Simulation summary

r2SCAN+rVV10 predicts that a free-standing (101) film of 8 cation layers cut from polar orthorhombic (Pca21) HfO2 (polar axis c, with 3 HF taken up on each face per 36 Å² cell) (remark: not checked against measurements; it may have no barrier to the lower form; only metastable) has a mean cation q_Bader (cation layer 7 from the +P face) of 2.68 e and a mean cation q_Bader (cation layer 8 from the +P face) of 2.72 e.
transition-state theory with Eckart tunneling on r2SCAN-D4//ωB97X-D3(BJ) predicts that the gas-phase abstraction Ni(acac)2 + Cl → Ni(CH3C(O)CHC(CH2)O)(acac) + HCl (acac: acetylacetonate) (remark: not checked against measurements; a ground state's spin is unsure) has a log10 of the bimolecular rate constant in cm³/(molecule·s) at 100 °C (high-pressure limit) of -9.4, a log10 of the bimolecular rate constant in cm³/(molecule·s) at 200 °C (high-pressure limit) of -9.4, a log10 of the bimolecular rate constant in cm³/(molecule·s) at 300 °C (high-pressure limit) of -9.3 and a log10 of the bimolecular rate constant in cm³/(molecule·s) at 400 °C (high-pressure limit) of -9.3.
DD-PBE0 on HSE06 geometries gives the H interstitial neighboring the F interstitial (H_{i}–F_{i}) in baddeleyite (ZrO2) (charge +1, spin 1/2, about C1 symmetry, nucleus: Zr with 7 O at 2.06 to 2.27 Å, 3.06 Å from the atom with the most spin) an e²qQ/h (⁹¹Zr) of -23.4 MHz and a local spin population from Voronoi analysis of -0.006 electrons.
r2SCAN+rVV10 gives the reaction O-H* + Si(nBu)(OH)3 → O-Si(nBu)(OH)2* + H2O (Si(nBu)(OH)3 = butyltrihydroxysilane) on amorphous Al2O3 surface with an OH density of 7.2 nm⁻² (surface cell area 1.11 nm²) (remark: one patch of a glass that a learned potential made; the saddle covers only part of the step; the slab has a lower form) a QTAIM charge of the reacting H atom at the transition state of 0.64 e and a QTAIM charge of the reacting Si atom at the transition state of 3.22 e.
rev-vdW-DF2 predicts that Al(acac)(CH3)2 adsorbed on Rh(111) (acac: acetylacetonate) (remark: this method missed its lab check on binding energies; a bond is so stretched that an adsorbate may be little more than its pieces; some starts fell apart, so it may be short-lived) has a harmonic free energy of adsorption at 10 Pa and 200 °C of -0.60 eV, a harmonic free energy of adsorption at 10 Pa and 300 °C of -0.26 eV and a harmonic free energy of adsorption at 10 Pa and 400 °C of 0.08 eV.
ωB97M-V//PBE0-D3(BJ) gives the gas-phase reaction SiMe3(OtBu) → SiMe2(OtBu) + Me a bond-breaking enthalpy at 298 K of 397.7 kJ/mol, a Gibbs free energy of reaction at 298 K and 1 bar of 347 kJ/mol, a Gibbs free energy of reaction at 500 K and 1 bar of 313 kJ/mol and a Gibbs free energy of reaction at 700 K and 1 bar of 279 kJ/mol.
RPBE//rev-vdW-DF2 predicts that the reaction Ir(Me-amd)* → Ir* + Me-amd* on Si-terminated IrSi(011) (axes b < a < c) (Me-amd: N,N'-dimethylacetamidinate) (remark: this method puts whole depositions too far uphill) has a reaction energy with each species adsorbed separately of 0.21 eV.
LAK on r2SCAN geometries predicts that an O atom (bonded to 2 Ga and 2 Zn; 2.56 Å from the defect) at interstitial H (charge -1; as H on metal; nearest metals Zn at 1.7 Å, Zn at 1.7 Å, Ga at 2.6 Å, Zn at 2.7 Å and Ga at 3.0 Å) in non-crystalline In–Ga–Zn oxide with [In]:[Ga]:[Zn] = 1:3:6 (remark: such values missed their lab check; a learned potential made the glass; usually not the lowest form at this charge) has a ¹⁷O C_Q of -2.29 MHz.
LAK on r2SCAN geometries gives an H atom (neighbours Zn at 1.78 Å (which has 3 O), In at 1.88 Å (4 O); nearest O at 2.63 and 2.73 Å) at an O vacancy holding two H (charge 0; as two H on metals; the missing O was bonded to 2 In and 2 Zn; nearest metals In at 2.1 Å, Zn at 2.2 Å, Zn at 2.3 Å, In at 2.3 Å and Zn at 3.3 Å) in amorphous In-Zn oxide (In:Zn = 2:1) (remark: such values missed their lab check, which had only other elements; a learned potential made the glass) a ²H quadrupolar coupling constant (C_Q) of 0.060 MHz and a η (EFG) of 0.26.
r2SCAN ΔSCF predicts that a N-on-O substitution neighboring a Mg-on-Hf substitution (N_{O}–Mg_{Hf}) in hafnium zirconium oxide HfZrO4 (Pc) (polar orthorhombic phase, Hf and Zr in alternate (001) planes, charge +3, on the O site with 2 Hf at 2.04 to 2.13 Å and 1 Zr at 2.17 Å, atom: Mg with 6 O at 1.90 to 2.24 Å and 1 N at 2.44 Å, part of the defect) (remark: such values missed their lab check, which had only other elements; the frozen core may make Mg's shifts 10 to 20% too large) has a Mg 2p core-level shift with respect to Mg_Hf in the -2 charge state of 0.60 eV, an initial-state contribution to the Mg 2p core-level shift relative to substitutional Mg on the Hf site in charge state -2 of 0.76 eV and a final-state contribution to the Mg 2p core-level shift relative to Mg on the Hf site in charge state -2 of -0.16 eV.
r2SCAN on r2SCAN+rVV10 geometries predicts that an N atom (in C6H19AlN3; bonded to 2 C and Al; accepting an H bond from O) of reacted Al(NMe2)3 (turned into C6H19AlN3 (with H from the slab, on O)) on (101)-oriented α-cristobalite SiO2 with a single-silanol surface concentration of 4.9 × 10¹⁴ cm⁻² (adsorbate coverage of 0.61 per nm²) (remark: other products may be lower) has a Bader effective charge of nitrogen in the ground state of -1.46 e, a Bader charge on N in the core-hole state, including the charge of the hole of -1.28 e and a Bader electrons gained by the adsorbate upon core-hole creation (overestimates the charge transfer) of 0.13.
DFT (r2SCAN) gives a Ga atom (neighbours O at 1.88, 1.89, 1.93, 1.93 and 2.06 Å; nearest metal Zn at 2.96 Å; 2.49 Å from the defect) at interstitial H (charge +1; as a hydroxyl; nearest metals Ga at 2.3 Å, In at 2.5 Å, Ga at 2.5 Å, Zn at 2.6 Å and Ga at 2.7 Å) in amorphous InGaZnO4 (cooled at 270 K/ps) (remark: such values missed their lab check; a learned potential made the glass; the sign means little, as η is near 1) a C_Q (e²qQ/h) of ⁷¹Ga of 15.9 MHz and a η (EFG) of 0.95.
DD-RSH-CAM predicts that a Ru-on-Zn substitution (Ru_{Zn}) in zinc telluride ZnTe has a zero-phonon line (ZPL) for electron capture at q = 0 of 1.75 eV, a lattice relaxation energy for electron capture by the 0 charge state of 0.21 eV, an average phonon energy for electron capture in charge state 0 of 21 meV, a HR factor S, lower limit (e⁻ capture, charge state 0) of 9.7, a classical nonradiative multiphonon (NMP) barrier for electron capture in charge state 0 of 2.86 eV and an E_em (radiative e⁻ capture, initial charge 0) of 1.54 eV.
DFT (r2SCAN) gives Au at an Ta site in a-Ta2N (mean across local environments, one per site) (remark: not checked against measurements; a learned potential made the glass; only 2 sites gave a value; sites were chosen for an easy hop of the host's atom) a barrier to jump into a neighbouring Ta vacancy of 0.25 eV.
RPBE//r2SCAN+rVV10 predicts that the reaction Sc* + 3 F* + SiBr4(g) → Sc vacancy + ScF2Br(g) + SiFBr3(g) at a top Sc atom (originally bonded to 5 F) on ScF3(100) at its fivefold site (1.62 nm² supercell) (remark: r2SCAN+rVV10 missed its lab check on which materials etch; the vacancy's form may be peculiar to r2SCAN+rVV10) has an overall reaction energy per removed atom of 4.29 eV.
ωB97X-D3(BJ) gives PtCl2(CO)2 + SiH2Cl2 → PtH(SiHCl2)Cl2(CO)2 (gas phase, oxidative addition) a singlet TS entropy relative to isolated reactants (T = 298 K, p = 1 bar) of -158.1 J/(mol K) and a ZPE contribution to ΔH‡ relative to the separated reactants on the singlet surface of -1.8 kJ/mol.
r2SCAN+rVV10 predicts that AlEt3 adsorbed on Mo(110), with half a layer of O in threefold hollows (2×1) (coverage 0.89 per nm², intact) (remark: at best metastable, as a reacted form is lower in r2SCAN+rVV10) has a shortest bond length between an C atom of the adsorbate and an Mo atom of the surface of 2.57 Å, a shortest bond length between an H atom of the adsorbate and an Mo atom of the surface of 2.01 Å, a shortest bond length between an Al atom of the adsorbate and an O atom of the surface of 1.86 Å, a largest change in Al-C bond length on adsorption of 0.102 Å and a largest change in C-H bond length on adsorption of 0.044 Å.
DFT-PBEsol gives monoclinic ZrO2 of space group P21/c doped with Al (3.12% of cation sites) and Sc (3.12% of cation sites), compensated by vacancies on 1.56% of O sites (fully relaxed, single Zr30AlScO63 SQS) (remark: not checked against measurements) a mean optical dielectric constant of 5.22.
B2GP-PLYP-D3(BJ)//ωB97X-D3(BJ) predicts that dissociative electron attachment to gas-phase MoO2Cl yielding MoOCl⁻ + O (remark: not checked against measurements; a ground state's spin is unsure) has a thermochemical threshold at 0 K of 5.04 eV.
r2SCAN-D4//ωB97X-D3(BJ) predicts that the gas-phase dissociative ionization e⁻ + HfCl3(OMe) → HfCl3⁺ + OCH3 + 2 e⁻ (remark: not checked against measurements) has a thermochemical threshold at 0 K of 12.96 eV.
DFT (r2SCAN) gives titanium-doped Hf0.5Zr0.5O2 in the polar Pca2_1 phase, Ti on 6.25% of cation sites (biaxially strained (-1%) (001) film, single Hf15Zr15Ti2O64 SQS, coherent polarization reversal, O-crossing path through Pbcm (cation planes traversed)) (remark: the same calculation in r2SCAN+rVV10 missed its lab check; real films switch at far lower fields) an intrinsic coercive field for forward switching, from the steepest slope of the energy path of 15.7 MV/cm and a backward intrinsic coercive field (maximum-slope estimate from the switching path) of 15.8 MV/cm.
r2SCAN+rVV10 predicts that the band of the symmetric N-H stretch of weakly hydrogen-bonded NH2 bonded to Hf and Si (one mode per cell) at the reacting site before the step N-HfCl3* + NH3 → N-HfCl2(NH2)* + HCl (earlier: HfCl4 binds at N-H and loses Cl as HCl) on β-Si3N4(0001) with 6.0 NH2 and 6.0 NH per nm² (1.5 nm² cell) has an average length of the stretching bonds of 1.014 Å, a Cartesian IFC between the bonded atoms in the bond direction of 40.5 eV/Å² and a H···N H-bond distance of 2.26 Å.
DFT (r2SCAN) gives a Ge dangling bond (backed by two Si and one Ge) near the interface of SiO2 on relaxed Si0.25Ge0.75(001) (1.4 Å into the Si0.25Ge0.75 from interface 1, total charge +1, reaction: Ge-H + H on an anion → bare Ge + H2) (remark: one path at one site in one model; the reactants have a lower arrangement; only H's modes are counted; the same calculation in HSE06 missed its lab check) a zero-point vibrational energy (ZPVE) correction to the forward barrier height, with H of -0.113 eV, a ZPE correction to the forward barrier (D) of -0.080 eV, a zero-point energy correction to the reverse barrier for hydrogen of -0.021 eV, a zero-point energy correction to the reverse barrier for deuterium of -0.015 eV, a reaction-energy shift from zero-point motion for ¹H of -0.093 eV and a ΔZPE of reaction for D of -0.065 eV.
r2SCAN + Landauer transport gives hcp Ti (20-21)[1-210] symmetric tilt boundary (remark: this method missed its lab check; the boundary changed form in its last relaxation) a specific resistance of 1.65 fΩ m², a R̄ of 49.8 % and a G/A (Landauer) of 0.3017 ×10¹⁵ S/m².
r2SCAN+rVV10 gives single iridium adatom on suspended monolayer PtS2 (1T polytype) without defects (activated state for permeation through the membrane) a distortion energy of the sheet of 6.31 eV.
PBEsol (partly with r2SCAN force constants) + T-matrix and Boltzmann transport gives the Si interstitial (Si_{i}) in indium phosphide InP (q = +2, defect density 1×10²⁰ cm⁻³, without phonon-carrier scattering) (remark: the same calculation in r2SCAN missed its lab check on dopants that give free carriers; the defect's scattering is probably a little low) a lattice thermal conductivity κ_L at 300 K with the defect modeled as a massless force-constant perturbation of 22.7 W m-1 K-1.
RPBE//rev-vdW-DF2 predicts that CH2C(CH)CH2* on Ru(10-15) (remark: the same calculation in rev-vdW-DF2 missed its lab check) has an E_form using CH4 gas and H2 gas as references of 3.91 eV.
r2SCAN+rVV10 gives the band of the C-H stretch of CH bonded to three C (mixed with the motion of the slab's own bonds; 16 modes per cell) on diamond(111) with one C–H bond at each surface C atom (0.9 nm² surface cell) an ω_harm (intensity-weighted mean) of 2949 cm⁻¹, an anharmonic wavenumber estimated from a Morse potential of 2813 cm⁻¹ and a harmonic vibrational frequency upon H-to-D isotopic substitution of 2168 cm⁻¹.
HSEsol predicts that a vacancy of Ge next to a vacancy of Si in zinc-blende SiGe (F-43m) (an ordered alloy, in its lowest form at each charge) (remark: the spin is unsure; not checked against measurements) has a lowest of the three principal elastic dipole components, charge -1, Fermi level pinned to the VBM (positive = lattice dilation) of -40.5 eV, a second-largest principal value of the elastic dipole tensor P_ij at q = -1 with the Fermi level at the valence band edge (positive sign for expansion) of -13.5 eV and a maximum eigenvalue of the elastic dipole tensor P_ij for q = -1 and E_F = E_VBM (positive = expansive) of -7.4 eV.
transition-state theory on RPBE//r2SCAN+rVV10 gives the etch step CHF3(g) → CHF2 (on 1 Au) + F (on 2 Au) (CHF3 breaking its C-F bond) on Au (111) surface, no adsorbates (1.16 nm² supercell) (remark: not checked against measurements; a structure isn't fully relaxed) a log10 of the rate in s⁻¹ at which a free site reacts over the barrier with the gas at 1 Torr, 25 °C of -49.1, a log10 of the rate in s⁻¹ at which a free site reacts over the barrier with the gas at 1 Torr, 250 °C of -26.6 and a log10 of the rate in s⁻¹ at which a free site reacts over the barrier with the gas at 1 Torr, 600 °C of -14.5.
HSE06 + transition-state theory with a kT/h prefactor predicts that near-interfacial nitrogen vacancy in the Al2O3/GaN(0001) system (1.5 Å into the GaN from interface 1, the Ga face, (0001), of GaN against Al2O3, total charge +2, reaction: H in the N vacancy → the vacancy + H on a nearby anion) (remark: one path at one site in one model; more than one step, with one saddle converged; not checked against measurements) has a log₁₀ of the forward reaction rate (s⁻¹) including zero-point energy at 125 °C of -1.5, a log₁₀ of the forward reaction rate (s⁻¹) including zero-point energy at 400 °C of 4.6, a base-10 logarithm of the reverse rate constant (s⁻¹) including zero-point energy at 125 °C of 1.1 and a base-10 logarithm of the reverse rate constant (s⁻¹) including zero-point energy at 400 °C of 6.2.
rev-vdW-DF2 gives CHCC adsorbate on NbSi2(10-12), Si-terminated (remark: this method missed its lab check; the surface itself rearranges) an E_form using CH4 gas and H2 gas as references of 3.55 eV.